First-principles data

Task: estimate the AM05 result for hexagonal VNbC₂ (space group P-6m2, hexagonal) (-3% biaxial strain in the (0001) plane).
Answer: net spin moment 0.0 μB/atom

Task: estimate the rVV10 result for orthorhombic TiCrO₂Br₂ (space group Pmm2, orthorhombic) (on the lattice of TiCrO2Cl2).
Answer: net spin moment 0.7 μB/atom

Q: What does PBE give for orthorhombic FePtPdNi (space group Pmmm, orthorhombic)?
A: The net spin moment is 1.2 μB/atom.

Task: estimate the PBE result for cubic VCo₂Si (space group Fm-3m, cubic).
Answer: net spin moment 0.7 μB/atom

Task: estimate the LDA result for trigonal VSnS₃Se (space group P3m1, trigonal) (-3.6% uniaxial strain along [1-100]).
Answer: net spin moment 0.2 μB/atom

Q: What does SCAN give for cubic Fe (space group Fm-3m, cubic) (remark: doubtful)?
A: The net spin moment is 2.8 μB/atom.
Experiment gives Fe (Im-3m) a saturation moment per atom of 2.218 μB (0 K).

Task: estimate the PBEsol result for hexagonal MnCo (space group P-6m2, hexagonal) (on the lattice of TiCo).
Answer: net spin moment 2.2 μB/atom

Q: What does r2SCAN give for monoclinic LiCrGe₃O₈ (space group Pc, monoclinic)?
A: The net spin moment is 0.2 μB/atom.

Task: estimate the PBE+U result for Na2Li3VO5 (space group C2/c).
Answer: net spin moment 0.0 μB/atom

Task: estimate the r2SCAN result for monoclinic Ag₄MnSeO₆ (space group C2/c, monoclinic).
Answer: net spin moment 0.0 μB/atom

Q: What does r2SCAN give for LaTiTaNbO8 (space group P2)?
A: The net spin moment is 0.1 μB/atom.

Task: estimate the PBE+U result for tetragonal TlFeNbO₄ (space group P4₃22, tetragonal).
Answer: net spin moment 0.6 μB/atom

Task: estimate the optB88-vdW result for cubic Cr₂CoGa (space group Fm-3m, cubic).
Answer: net spin moment 1.5 μB/atom

Task: estimate the PBE result for rhombohedral TaNb₂WCo₈ (space group R3m, rhombohedral) (spins alternating (11-20) planes).
Answer: net spin moment 0.0 μB/atom

Q: What does PBEsol give for Pb2TiMnO6 (space group P4/mmm)?
A: The net spin moment is 0.3 μB/atom.

Q: What does PBE give for orthorhombic MoFe₂B₄ (space group Immm, orthorhombic) (+2.25% biaxial strain in the (100) plane, other dimensions held)?
A: The net spin moment is 0.2 μB/atom.